At the r2SCAN ΔSCF level, a Ga atom (neighbours O at 1.82, 1.83, 1.85 and 1.87 Å; nearest metal Ga at 2.89 Å) in low-density non-crystalline InGaZnO4 (mass density 5.53 g/cm³) (defect-free, quenched sample 8) (remark: not checked against measurements; a learned potential made the glass) shows a core-electron binding energy shift ΔCEBE of Ga 2p from the Ga mean in the defect-free film of 0.24 eV.